Simulation summary

r²SCAN gives the (201) face of Ce2Pt2In (space group P4/mbm, tetragonal) (a half-occupied layer of In termination above Ce) a local magnetic moment of the topmost Ce atoms of 1.05 μ_B. r²SCAN predicts that the (100) face of CuAs2O6 (space group C2/c, monoclinic) (a half-occupied layer of Cu termination above O) has a local magnetic moment of the topmost Cu atoms of 0.61 μ_B. r2SCAN+U gives the (111) surface of K2NaMnO4 (space group Fddd) (ending in O over K and MnO) a local magnetic moment of the topmost Mn atoms of 1.54 μ_B. r²SCAN gives the (101) face of Ba2TmCu3O6 (space group P4/mmm, tetragonal) (CuO termination above Ba) (remark: 4f moments left out) a local magnetic moment of the topmost Cu atoms of 0.36 μ_B. r2SCAN+U predicts that the (010) surface of BaMo2O2(P2O7)2 (space group P21/c) (ending in half a plane of O over half a plane of O, MoP, O, O, O, O, P, O, O, Ba, O, O, P, O, O, O, O, MoP, 2 O, 2 O and MoP) has a local magnetic moment of the topmost Mo atoms of 0.40 μ_B. r²SCAN predicts that the (001) face of juangodoyite Na2Cu(CO3)2 (space group P21/c, monoclinic) (NaO termination above CO) has a local magnetic moment of the topmost Cu atoms of 0.62 μ_B. r²SCAN gives the (001) face of ZnNi2O3(O2) (space group C2/m, monoclinic) (NiO termination above O) a local magnetic moment of the topmost Ni atoms of 0.95 μ_B. r²SCAN gives the (101) surface of Ti2V2Ru (space group I4/mmm) (ending in half a plane of Ru over V) a local magnetic moment of the topmost V atoms of 2.00 μ_B. r²SCAN gives the (101) face of KNaGdNbO5 (space group P4/nmm, tetragonal) (a half-occupied layer of Na termination above 2 O) a local magnetic moment of the topmost Gd atoms of 6.84 μ_B. r²SCAN predicts that the (40-1) face of NiV2S4 (space group C2/m, monoclinic) (a half-occupied layer of NiS2 termination above V) has a local magnetic moment of the topmost Ni atoms of 0.95 μ_B and a local magnetic moment of the topmost V atoms of 1.33 μ_B. r²SCAN gives the (001) surface of 6H-SrIrO3 (space group C2/c) (ending in half a plane of Ir over O) a local magnetic moment of the topmost Ir atoms of 0.02 μ_B. r²SCAN gives the (001) surface of MnPd2 (space group Pnma) (ending in Pd over Mn) a local magnetic moment of the topmost Mn atoms of 4.26 μ_B. r2SCAN+U predicts that the (10-10) surface of MgZnMnF6 (space group P-31c) (ending in ZnF2 (out of MgZnF4) over MgF2 (out of MgZnF4) and Mn2F4) has a local magnetic moment of the topmost Mn atoms of 4.11 μ_B. r²SCAN predicts that the (101) surface of Ba2TaO5 (space group Pnma) (ending in 2 O over Ba) has a local magnetic moment of the topmost O atoms of 0.02 μ_B. r²SCAN predicts that the (100) surface of Co2MnSn (space group Fm-3m) (ending in half a plane of Co over MnSn) has a local magnetic moment of the topmost Co atoms of 1.83 μ_B. r²SCAN gives the (001) face of Ba2Ag2NiO2Se2 (space group I4/mmm, tetragonal) (a half-occupied layer of Ag termination above Se) a local magnetic moment of the topmost Ni atoms of 1.52 μ_B.